Relaxed structures from a DFT study of a free-standing (011) film of 8 cation layers cut from monoclinic (P21/c) ZrO2; with 1 × (3 O replaced by 2 N) on each face per 38 Å² cell

They can include metastable forms, forms that only their symmetry keeps from distorting, and reference structures, such as a clean host or a free molecule. Many lattices were held, and may come from another functional. Learned potentials proposed many of the starting structures, and made any amorphous part.

A film (4 N, 26 O and 16 Zr atoms), relaxed in r2SCAN+rVV10:
46
Lattice="5.1297 0 0 0.84 7.3948 0 0 0 27.2" pbc="T T F"
O 0.628 3.005 6.993
N 1.353 6.56 7.098
Zr 2.003 4.563 7.33
Zr 1.423 1.083 7.524
O 2.999 2.601 7.669
O 3.846 5.081 7.982
Zr 4.543 3.147 8.838
Zr 5.139 6.589 8.753
N 5.245 1.166 8.99
O 2.566 0.278 9.074
O 1.062 4.654 9.1
O 3.469 3.684 10.504
O 5.812 6.57 10.743
Zr 1.368 0.734 10.789
O 0.75 2.779 10.96
Zr 1.795 4.687 11.173
O 3.048 6.282 11.55
O 3.09 1.275 11.81
Zr 4.298 2.83 12.352
O 5.354 4.794 12.635
Zr 4.683 6.838 12.669
O 0.289 0.921 12.776
O 2.611 3.9 12.969
O 3.441 7.294 14.231
O 4.922 2.878 14.424
Zr 1.369 4.355 14.531
O 5.827 6.4 14.565
Zr 0.914 0.969 14.848
O 2.121 2.524 15.39
O 3.004 4.912 15.649
Zr 4.257 6.505 16.027
O 4.463 1.02 16.242
Zr 3.843 3.065 16.412
O 5.369 4.623 16.458
O 1.743 0.115 16.695
O 2.644 3.523 18.126
O 4.988 6.541 18.1
N 5.095 2.634 18.211
Zr 0.667 0.653 18.36
Zr 0.911 4.606 18.449
O 2.203 6.115 19.218
O 2.21 1.2 19.53
Zr 3.786 2.717 19.677
Zr 4.045 6.634 19.87
N 4.696 4.636 20.103
O 4.581 0.796 20.207

A film (4 N, 26 O and 16 Zr atoms), relaxed in r2SCAN+rVV10:
46
Lattice="5.1297 0 0 0.84 7.3948 0 0 0 27.4" pbc="T T F"
O 0.691 2.904 7.015
O 1.434 6.551 7.17
Zr 2.052 4.441 7.462
Zr 1.5 1.076 7.628
O 3.025 2.567 7.848
O 3.934 5.063 7.963
Zr 5.188 6.53 8.858
N 0.159 1.128 9.047
Zr 4.647 3.162 9.01
O 2.581 0.167 9.177
N 1.12 4.648 9.174
O 3.511 3.708 10.609
Zr 1.377 0.705 10.903
O 5.779 6.582 10.85
O 0.735 2.737 11.027
Zr 1.783 4.677 11.235
O 3.006 6.267 11.722
O 3.112 1.251 11.863
Zr 4.292 2.815 12.457
O 5.348 4.779 12.73
Zr 4.684 6.824 12.784
O 0.297 0.915 12.877
O 2.577 3.806 13.058
O 3.483 7.366 14.342
O 4.923 2.863 14.523
Zr 1.376 4.348 14.616
O 5.841 6.393 14.669
Zr 0.928 0.962 14.942
O 2.107 2.526 15.537
O 3.054 4.905 15.678
Zr 4.276 6.496 16.165
O 4.484 1.041 16.373
Zr 3.843 3.073 16.497
O 5.411 4.591 16.55
O 1.708 0.069 16.791
O 2.638 3.611 18.222
N 4.939 6.525 18.226
Zr 0.573 0.616 18.39
N 5.06 2.65 18.352
Zr 0.871 4.642 18.542
O 2.125 6.11 19.438
O 2.194 1.211 19.552
Zr 3.72 2.702 19.771
Zr 4.007 6.733 19.938
O 4.625 4.622 20.23
O 4.528 0.874 20.385

A film (4 N, 26 O and 16 Zr atoms), relaxed in r2SCAN+rVV10:
46
Lattice="5.1297 0 0 0.84 7.3948 0 0 0 27.3" pbc="T T F"
O 0.677 2.921 7.001
O 1.42 6.568 7.159
Zr 2.038 4.457 7.449
Zr 1.487 1.094 7.616
O 3.014 2.585 7.828
O 3.919 5.082 7.953
Zr 5.175 6.548 8.846
N 0.147 1.146 9.036
Zr 4.632 3.179 8.995
O 2.571 0.192 9.164
N 1.105 4.662 9.161
O 3.492 3.714 10.595
O 5.766 6.598 10.836
Zr 1.361 0.719 10.889
O 0.721 2.752 11.024
Zr 1.769 4.693 11.224
O 3.001 6.282 11.689
O 3.088 1.267 11.87
Zr 4.274 2.828 12.444
O 5.338 4.797 12.722
Zr 4.664 6.834 12.777
O 0.281 0.912 12.866
O 2.576 3.85 13.047
O 3.468 7.343 14.336
O 4.912 2.867 14.498
Zr 1.356 4.357 14.606
O 5.832 6.398 14.681
Zr 0.918 0.959 14.927
O 2.118 2.53 15.461
O 3.018 4.915 15.703
Zr 4.284 6.489 16.176
O 4.496 1.059 16.372
Zr 3.81 3.067 16.458
O 5.378 4.544 16.548
O 1.749 0.122 16.781
O 2.666 3.492 18.194
N 4.999 6.526 18.214
O 5.093 2.619 18.305
Zr 0.643 0.583 18.421
Zr 0.891 4.657 18.574
O 2.212 6.114 19.304
O 2.17 1.225 19.666
Zr 3.734 2.694 19.782
Zr 4.064 6.659 19.954
N 4.686 4.575 20.198
O 4.584 0.875 20.299
